{"formula": "HfAu", "sg": "P4/nmm", "case": "(001) surface", "xc": "r²SCAN", "work function φ [eV]": 4.69}
{"formula": "Ta4CoC2", "sg": "Cmcm", "case": "(023) surface, no spin", "xc": "r²SCAN", "work function φ [eV]": 4.02}
{"formula": "rhombohedral trinickel carbide(01-12) surface", "case": "spin polarization neglected", "xc": "r²SCAN", "work function φ [eV]": 4.64}
{"formula": "Ni-In compound Ni3In", "sg": "No. 221", "case": "(211) surface plane", "xc": "r²SCAN", "work function φ [eV]": 4.41}